Simulation summary

With HSE06, we obtain for the (100) face of BaAg2SnS2Se2 (C2, #5) (12.3 Å slab) an average nearest-neighbor distance ⟨d_NN⟩ of 2.563 Å, an extent of the slab's atomic coordinates along the surface normal of 11.45 Å and a minimum interatomic distance of 2.393 Å.
With BEEF-vdW, we obtain for Pb substituting for Ga in BaAgGaGe2 (I-4m2) (1 in 5) a N(E) within ~0.4 eV of E_F of 0.379 states/eV per atom.
With r²SCAN, we obtain for the (010) surface of ZrTiSi4 (P-1) (10.0 Å film) a work function Φ of 3.86 eV.
Calculations on the (010) face of TiCu2 (Cmcm, #63) (4.5 Å slab) with PBEsol yield a surface energy of 1.82 J/m2.
Calculations on Y3TaO7 (P-1, #2) with HSE06 yield a lattice constant a of 6.322 Å, a length of lattice vector b of 6.438 Å and a c-axis length of 7.529 Å.
Calculations on a neutral V-on-Cu antisite in V6RhCu (Pm-3) (32-atom cell) with r²SCAN yield a mean radial shift ⟨Δr⟩ of the defect's first neighbours (negative if inward) of -0.009 Å and a largest displacement magnitude among host-lattice atoms of 0.012 Å.
Calculations on Zr5Se5O3 (Cm, #8) with r²SCAN yield a cell volume per atom of 20.6 Å^3/atom.
With PBEsol+DMFT, we obtain for TiRuFeAl (F-43m) a highest long-lived on-site d-electron moment in the paramagnetic (PM) phase of 0.631 μB and a largest instantaneous d-shell magnetic moment of 1.809 μB.
With HSE06, we obtain for a tellurium-on-phosphorus substitution (TeP) (site 1 of 2) in SrP (P-62m, #189) (1 out of 18) (remark: doubtful: a missing or small moment may come from starting with too little spin, or none) a computed max. energy gap near E_F of 0.697 eV and a computed electronic gap between occupied and empty levels of 0.000 eV.
With r2SCAN+rVV10, we obtain for neutral antisite magnesium on the platinum sublattice (MgPt) (next to 4 Al and 8 Pt) in MgPt6Al (P4/mmm, #123) (32-atom cell, μ_i = μ_i(pure element)) (remark: doubtful: it includes the strain energy of another functional's geometry) a defect formation energy of -1.03 eV.
With PBEsol, we obtain for a neutral vacancy on the molybdenum sublattice (VMo) (next to 6 Mo, 3 Ni and 3 Ru) in Mo3Ru2Ni (P-6m2, #187) (54-site supercell) a N(E) within ~0.4 eV of E_F of 0.929 states/eV per atom.
With r²SCAN, we obtain for the (110) face of Fe2Co (I4/mmm, #139) (4.0 Å slab) a net magnetic moment μ of 2.59 μB per atom.
With PBEsol, we obtain for Fe9Al2Ga (Immm, #71) an average distance from Al to its 8 nearest neighbors of 2.454 Å.
Calculations on a neutral vacancy on the manganese sublattice (VMn) (next to 2 Fe, 4 Mn and 8 Ni) in Mn4FeNi5 (C2/m, #12) (30-site supercell) with PBEsol yield a N(E) within ~0.4 eV of E_F of 0.948 states/eV per atom, a near-E_F spin polarization of -49.82 %, a total spin magnetic moment of the cell of 58.31 μB and a maximum spin magnetic moment on a single atom of 3.428 μB.
Calculations on neutral antisite silver on the calcium sublattice (AgCa) in Ca3Ag3As2Sb (P31m, #157) (27-site supercell) with r²SCAN yield a mean radial shift ⟨Δr⟩ of the defect's first neighbours (negative if inward) of -0.039 Å and a largest displacement magnitude among host-lattice atoms of 0.480 Å.
With r²SCAN, we obtain for Ce2U2B3C5 (Pmm2, #25) a N(E) within ~0.4 eV of E_F of 0.780 states/eV per atom.